Sr2Ni4SnSb3 (strontium nickel tin antimonide) in P-4m2, neutral Sn_{Ni} defect (site 1 of 3), pure-element reservoirs, 30-atom supercell by r2SCAN-L (remark: doubtful: it includes the strain energy of another functional's geometry) → defect formation energy 1.59 eV
rock-salt PbS, neutral Li_{i} defect, 32-atom host supercell, Pb-rich regime by PBEsol → defect formation energy -0.43 eV